HSE06 gives a (11-20) slab of MoV6 [R-3] (5.6 Å film) an E_vac − EF of 4.24 eV.
r2SCAN predicts that a (110) slab of W3Nb2Ta [P4/mmm] (9.1 Å film) has an E_vac − EF of 4.72 eV.
WC gives a (001) slab of AlIn2Sb3 [Pmmn] (10.5 Å film) an E_vac − EF of 4.20 eV.
LDA gives a (11-20) slab of Ni2PtSi4 [R-3m] (5.5 Å film) an E_vac − EF of 5.01 eV.
vdW-DF3-opt2 gives a (101) slab of Pd4RhY5 [P4/mmm] (10.1 Å film) an E_vac − EF of 3.79 eV.
HSEsol predicts that a (11-20) slab of ZnCa [R-3m] (4.3 Å film) has an E_vac − EF of 3.01 eV.
LDA predicts that a (100) slab of GaNiRuV [I-4m2] (7.6 Å film) has an E_vac − EF of 4.92 eV.
HSE06 gives the (100) surface of Ti5Ge [Cmmm] (3.9 Å film) an E_vac − EF of 3.70 eV.
r2SCAN predicts that the (101) surface of Cu2PS4 [I-42m] (13.8 Å film) has an E_vac − EF of 5.88 eV.
HSE06 predicts that a (110) slab of Ru4TaTi3 [P4/mmm] (4.3 Å film) has an E_vac − EF of 4.35 eV.
r2SCAN predicts that a (100) slab of AlAg2 [P4/nmm] (8.6 Å film) has an E_vac − EF of 4.11 eV.
PBEsol gives a (100) slab of SnV5 [Cmmm] (8.7 Å film) an E_vac − EF of 4.83 eV.
HSE06 gives a (101) slab of V5S4 [I4/m] (8.8 Å film) an E_vac − EF of 3.71 eV.
vdW-DF-C09 predicts that a (100) slab of Ag5Pt6 [C2/m] (22.1 Å film) has an E_vac − EF of 5.29 eV.
mBEEF predicts that the (110) surface of HfZr2Cu [P4/mmm] (4.4 Å film) has an E_vac − EF of 3.90 eV.
HSE06 predicts that a (10-10) slab of Sn2GaLa6 [P-62m] (7.1 Å film) has an E_vac − EF of 2.73 eV.
HISS gives the (100) surface of Sr2Ag2Ga [C2/c] (10.0 Å film) an E_vac − EF of 2.48 eV.
HSE06 gives a (10-10)-oriented film of In2Rh (about 13 Å thick, with Ga for the outermost In) an E_vac − EF of 4.38 eV.
mBEEF gives a (11-20) slab of RhCaSb2 [R3m] (4.3 Å film) an E_vac − EF of 4.10 eV.
HSE06 gives a (100) slab of Bi2SnBa2 [P4/mbm] (21.0 Å film) an E_vac − EF of 2.98 eV.
HSE06 gives a (11-20) slab of Cu3Sr [R-3m] (6.2 Å film) an E_vac − EF of 3.39 eV.
PBEsol+D3 gives the (010) surface of BiTeS [C2/m] (6.4 Å film) an E_vac − EF of 4.11 eV.
BEEF-vdW predicts that a (11-20) slab of ScS (scandium monosulfide) [P6_3/mmc] (5.4 Å film) has an E_vac − EF of 3.23 eV.
PBEsol gives a (100) slab of Cu8P [I4/mmm] (7.6 Å film) an E_vac − EF of 4.50 eV.
HSE06 gives the (100) surface of Rh3NiB2 [C2/m] (16.4 Å film) an E_vac − EF of 4.91 eV.
HSE06 predicts that a (100) slab of AlZnAu2La [I-4m2] (6.3 Å film) has an E_vac − EF of 3.79 eV.
PBEsol+D3 gives a (110) slab of CuI2Br [P2_1/m] (11.2 Å film) (remark: doubtful: a missing or small moment may come from starting with too little spin, or none) an E_vac − EF of 6.08 eV.
LDA predicts that As replacing Te (site 3 of 5) in a sheet of Ga4In2Te5Se (1 in 15) (remark: doubtful) has an E_vac − EF of 5.21 eV.
r2SCAN gives the (10-10) surface of Y3PdZn3Si2 [P-62m] (5.9 Å film) an E_vac − EF of 3.09 eV.
r2SCAN predicts that Br replacing S in a sheet of HfSTe (25% Br) (remark: doubtful) has an E_vac − EF of 4.42 eV.
optB88-vdW gives a (10-10) film of Ca2RhZn3 (about 9 Å thick (on the ordered crystal's own axes), with Sr for the outermost Ca) an E_vac − EF of 2.40 eV.
PBEsol gives a (10-10) slab of In2Sc3Mg [P-3m1] (4.3 Å film) an E_vac − EF of 3.65 eV.